ωB97X-D3(BJ) gives gaseous BMe3(OMe2) (name: (dimethyl ether)trimethylboron) a zero-point vibrational energy of 5.394 eV.